Computed values

Task: estimate the r²SCAN result for a wolframite-type scandium niobate(010) slab (space group P2/c, no. 13) (outermost layer 2 O, subsurface Sc).
Answer: surface energy σ 0.96 J/m²

Q: What does r²SCAN give for the (120) surface of wurtzite-stannite Cu2HgGeS4 (space group Pmn21) (ending in Ge over CuS)?
A: The surface energy σ is 0.40 J/m².

Q: What does r²SCAN give for the (241) surface of Mg3ZnO4 (space group Cmmm) (ending in Mg3ZnO4 over Mg3ZnO4)?
A: The surface energy σ is 2.25 J/m².

Q: What does r²SCAN give for a Nb3Si2(110) slab (space group P4/mbm, no. 127) (outermost layer a half-occupied layer of Nb2Si2, subsurface Si)?
A: The surface energy σ is 2.53 J/m².

Task: estimate the r2SCAN+rVV10 result for a MgZnSe2(100) slab (space group Pmn21, no. 31) (outermost layer MgZnSe2, subsurface MgZnSe2).
Answer: surface energy σ 0.59 J/m²

Q: What does r2SCAN+U give for a TiGeVO6(110) slab (space group P42nm, no. 102) (outermost layer 3 O, subsurface Ti2Ge2V2O6)?
A: The surface energy σ is 0.81 J/m².

Task: estimate the r²SCAN result for a κ-Co3AlC(110) slab (outermost layer a half-occupied layer of Co, subsurface CoAlC).
Answer: surface energy σ 2.51 J/m²

Q: What does r²SCAN give for a La2Ni5B4(001) slab (space group C2/m, no. 12) (outermost layer a half-occupied layer of Ni, subsurface La)?
A: The surface energy σ is 1.32 J/m².

Task: estimate the r²SCAN result for a CsCl-type ScCd(110) slab (outermost layer ScCd, subsurface ScCd).
Answer: surface energy σ 1.25 J/m²

Task: estimate the r²SCAN result for a SrMg3Ga(001) slab (space group P21/m, no. 11) (outermost layer Mg, subsurface Sr).
Answer: surface energy σ 0.61 J/m²

Task: estimate the r²SCAN result for a Nb5Si3B(10-10) slab (space group P63/mcm, no. 193) (outermost layer Si, subsurface Nb).
Answer: surface energy σ 2.33 J/m²

Task: estimate the r²SCAN result for a FeRh4Ge2(10-11) slab (space group R-3m, no. 166) (outermost layer Rh, subsurface Ge, Rh and Fe).
Answer: surface energy σ 1.91 J/m²